{"compound": "triclinic Ag3AuZn", "space_group": "P1, #1", "method": "r2SCAN meta-GGA", "energy of formation [eV per atom]": -0.05}
{"compound": "Cs2MgSnP2", "space_group": "P-4m2", "method": "DFT (PBEsol)", "energy of formation [eV per atom]": -0.38}
{"compound": "triclinic AlAg7", "space_group": "P-1, #2", "method": "r2SCAN+SOC", "remark": "doubtful: it includes the strain energy of another functional's geometry", "energy of formation [eV per atom]": -0.02}
{"compound": "tetragonal ZnFe3", "space_group": "I4/mmm, #139", "method": "optPBE-vdW", "energy of formation [eV per atom]": 0.05}
{"compound": "orthorhombic Ir4RuSi5", "space_group": "Cmmm, #65", "method": "PET-OMat-S (machine-learned potential)", "energy of formation [eV per atom]": -0.38}
{"compound": "W2CoPtSi2", "space_group": "R-3m", "method": "DFT (PBEsol)", "energy of formation [eV per atom]": 0.25}
{"compound": "tetragonal LuSb2O4Cl", "space_group": "P4/mmm, #123", "method": "HSE06 hybrid DFT", "energy of formation [eV per atom]": -2.07}
{"compound": "Rb2ZnHgF6", "space_group": "Fm-3m", "method": "DFT (PBEsol)", "energy of formation [eV per atom]": -2.26}